[optB86b-vdW+SOC] Pd8NiPt (space group Cmmm) (remark: doubtful: it includes the strain energy of another functional's geometry): E_mix (ref. Pd₄Ni and Pd₄Pt, both I4/mmm) = -0.454 meV/atom